[HISS] Si, Pt_Si-Al_Si associate, spin-polarized, total moment 1 μB at charge state 0 and 0 μB at charge state -1 (remark: the spin is unsure; such barriers missed their lab check, and real ones can be far lower): E_b (Marcus), electron capture, q = 0 = 0.28 eV, activation barrier for capture of a hole at charge -1, Marcus model = 0.46 eV
[DD-r²SCAN] monoclinic Ga2O3, V_O-Al_Ga associate, O site: 3-fold Ga coordination, mean distance 1.91 Å, Ga site: 6-fold O coordination, mean distance 2.00 Å, net moment 0 μB (q = +2) and 1 μB (q = +1), metastable geometry for q = +2 (remark: one charge is never the lowest (negative U); the pair isn't bound at some charges; one vibration describes it poorly; the host also self-traps holes; from an extrapolated curve; such barriers missed their lab check, and real ones can be far lower): activation barrier for capture of a hole at charge +1, Marcus model = 0.35 eV
[DD-r²SCAN] 4H-SiC, Si_C-Mg_Si associate, on the quasi-cubic site of C and the quasi-cubic site of Si, net spin 1 μB at charge +3 and 2 μB at charge +2 (remark: it has rearranged away from the named sites; one charge is never the lowest (negative U); one vibration describes it poorly; such barriers missed their lab check, and real ones can be far lower): E_b (Marcus), electron capture, q = +3 = 0.98 eV, activation barrier for capture of a hole at charge +2, Marcus model = 0.21 eV
[r2SCAN] β-Si3N4 [P63/m], Ge on Si's site next to P on Si's site, net spin 0 μB at charge -1 and 1 μB at charge -2, in a metastable form at charge -2 (remark: it has rearranged away from the named sites; one charge is never the lowest (negative U); from an extrapolated curve; such barriers missed their lab check, and real ones can be far lower): E_b (Marcus), electron capture, q = -1 = 0.19 eV, activation barrier for capture of a hole at charge -2, Marcus model = 2.24 eV
[HISS] monoclinic ZrO2 [P2_1/c, #14], Ga_Zr center, spin-polarized, total moment 1 μB at charge state 0 and 0 μB at charge state -1 (remark: the same atoms are lower as another defect; the carrier changes its orbital on the way; the host also self-traps holes; such barriers missed their lab check, and real ones can be far lower): activation barrier for capture of a hole at charge -1, Marcus model = 0.00 eV
[r2SCAN] GaN, V_Ga-Mg_Ga associate, spin-polarized, total moment 2 μB at charge state -2 and 1 μB at charge state -3 (remark: the pair isn't bound at some charges; such barriers missed their lab check, and real ones can be far lower): E_b (Marcus), electron capture, q = -2 = 0.03 eV, activation barrier for capture of a hole at charge -3, Marcus model = 0.94 eV
[HSE06] GaP, Zr_Ga center, spin-polarized, total moment 0 μB at charge state +1 and 1 μB at charge state 0 (remark: such barriers missed their lab check, and real ones can be far lower): E_b (Marcus), electron capture, q = +1 = 1.76 eV
[HSE06] monoclinic HfO2 [P2_1/c, #14], V_O-Sc_Hf associate, at the O site with 3 Hf neighbors (average distance 2.08 Å), spin moment 0 μB in the +1 charge state and 1 μB in the 0 charge state, with the 0 charge state in a metastable structure (remark: such barriers missed their lab check, and real ones can be far lower): E_b (Marcus), electron capture, q = +1 = 0.02 eV
[r2SCAN] AlN, Ti_Al center, spin-polarized, total moment 0 μB at charge state +1 and 1 μB at charge state 0 (remark: such barriers missed their lab check, and real ones can be far lower): E_b (Marcus), electron capture, q = +1 = 0.24 eV, classical h⁺ capture barrier (CCD curve crossing, q_initial = 0) = 2.10 eV, activation barrier for capture of a hole at charge 0, Marcus model = 1.87 eV
[HISS] zinc-blende GaAs [F-43m], Sn on Ga's site next to a vacancy of As, net spin 0 μB at charge +2 and 1 μB at charge +1 (remark: one charge is never the lowest (negative U); the carrier changes its orbital on the way; such barriers missed their lab check, and real ones can be far lower): E_b (Marcus), electron capture, q = +2 = 0.06 eV, classical h⁺ capture barrier (CCD curve crossing, q_initial = +1) = 0.62 eV, activation barrier for capture of a hole at charge +1, Marcus model = 0.16 eV
[DD-r²SCAN] zinc-blende InP [F-43m], Pt on In's site, net spin 3 μB at charge 0 and 2 μB at charge -1 (remark: the spin is unsure; such barriers missed their lab check, and real ones can be far lower): E_b (Marcus), electron capture, q = 0 = 0.22 eV, activation barrier for capture of a hole at charge -1, Marcus model = 0.58 eV
[r2SCAN] cubic Y2O3 [Ia-3, #206], Si_Y center, at the Y site with 6 O neighbors (average distance 2.28 Å), spin moment 1 μB in the 0 charge state and 0 μB in the -1 charge state, with the 0 charge state in a metastable structure (remark: it has rearranged away from the named sites; one charge is never the lowest (negative U); the host also self-traps holes; such barriers missed their lab check, and real ones can be far lower): activation barrier for capture of a hole at charge -1, Marcus model = 0.51 eV
[r2SCAN] α-quartz GeO2 [P3121], N on O's site, net spin 1 μB at charge +2 and 2 μB at charge +1, in a metastable form at charge +1 (remark: it has rearranged away from the named sites; the same atoms are lower as another defect; a lower electronic state was found; the carrier changes its orbital on the way; such barriers missed their lab check, and real ones can be far lower): E_b (Marcus), electron capture, q = +2 = 0.10 eV, classical h⁺ capture barrier (CCD curve crossing, q_initial = +1) = 0.00 eV, activation barrier for capture of a hole at charge +1, Marcus model = 0.00 eV
[HSE06] bixbyite In2O3 [Ia-3, #206], Ru_In center, 6-coordinate In site, mean In–O bond length 2.18 Å, spin-only moments 2 μB (charge +1) and 1 μB (charge 0) (remark: the carrier changes its orbital on the way; a real capture probably passes through an excited state; the host also self-traps holes; such barriers missed their lab check, and real ones can be far lower): activation barrier for capture of a hole at charge 0, Marcus model = 1.03 eV
[DD-r²SCAN] Ge, V_Ge-Si_Ge associate, spin-polarized, total moment 2 μB at charge state -2 and 1 μB at charge state -3 (remark: the spin is unsure; the pair isn't bound at some charges; other motions may carry the capture; depends on the cell's size; such barriers missed their lab check, and real ones can be far lower): activation barrier for capture of a hole at charge -3, Marcus model = 1.04 eV
[HSE06] alpha-Al2O3, V_O-C_Al associate, spin-polarized, total moment 1 μB at charge state 0 and 2 μB at charge state -1 (remark: it has rearranged away from the named sites; one charge is never the lowest (negative U); the same atoms are lower as another defect; the carrier changes its orbital on the way; one vibration describes it poorly; such barriers missed their lab check, and real ones can be far lower): E_b (Marcus), electron capture, q = 0 = 0.05 eV
[HISS] C [Fd-3m], Rh on C's site, net spin 1 μB at charge 0 and 0 μB at charge -1 (remark: the spin is unsure; other motions may carry the capture; the carrier changes its orbital on the way; such barriers missed their lab check, and real ones can be far lower): E_b (Marcus), electron capture, q = 0 = 0.89 eV
[r2SCAN] wurtzite ZnO [P63mc], Ga on Zn's site next to a vacancy of Zn, net spin 2 μB at charge +1 and 1 μB at charge 0 (remark: less sure for a partly filled level; one charge would lose its carrier to a band; such barriers missed their lab check, and real ones can be far lower): E_b (Marcus), electron capture, q = +1 = 1.36 eV, classical h⁺ capture barrier (CCD curve crossing, q_initial = 0) = 0.13 eV, activation barrier for capture of a hole at charge 0, Marcus model = 0.13 eV
[DD-r²SCAN] InGaZnO4 [P2/m], Li on Zn's site next to Li on Zn's site, with its cations ordered, net spin 1 μB at charge -1 and 0 μB at charge -2 (remark: the pair isn't bound at some charges; from an extrapolated curve; such barriers missed their lab check, and real ones can be far lower): E_b (Marcus), electron capture, q = -1 = 0.03 eV, classical h⁺ capture barrier (CCD curve crossing, q_initial = -2) = 0.03 eV, activation barrier for capture of a hole at charge -2, Marcus model = 0.01 eV
[HSE06] AlAs, V_As center, spin-polarized, total moment 1 μB at charge state +2 and 0 μB at charge state +1 (remark: one charge is never the lowest (negative U); other motions may carry the capture; from an extrapolated curve; such barriers missed their lab check, and real ones can be far lower): E_b (Marcus), electron capture, q = +2 = 0.52 eV
[HISS] rutile TiO2 [P4_2/mnm, #136], Pd_Ti center, spin-polarized, total moment 1 μB at charge state -1 and 2 μB at charge state -2 (remark: depends on the cell's size; the host also self-traps holes; such barriers missed their lab check, and real ones can be far lower): activation barrier for capture of a hole at charge -2, Marcus model = 0.22 eV
[HSE06] CdTe, Os_Cd center, spin-polarized, total moment 1 μB at charge state +1 and 2 μB at charge state 0 (remark: the spin is unsure; such barriers missed their lab check, and real ones can be far lower): E_b (Marcus), electron capture, q = +1 = 0.13 eV, activation barrier for capture of a hole at charge 0, Marcus model = 0.38 eV
[HSE06] quartz (SiO2) [P3_221, #154], O_i-Zr_Si associate, spin-polarized, total moment 1 μB at charge state +1 and 0 μB at charge state 0 (remark: it has rearranged away from the named sites; one vibration describes it poorly; such barriers missed their lab check, and real ones can be far lower): E_b (Marcus), electron capture, q = +1 = 1.53 eV, classical h⁺ capture barrier (CCD curve crossing, q_initial = 0) = 0.02 eV, activation barrier for capture of a hole at charge 0, Marcus model = 0.06 eV
[DD-r²SCAN] ZnSe, Se_Zn center, spin-polarized, total moment 1 μB at charge state +1 and 0 μB at charge state 0 (remark: other motions may carry the capture; such barriers missed their lab check, and real ones can be far lower): activation barrier for capture of a hole at charge 0, Marcus model = 0.03 eV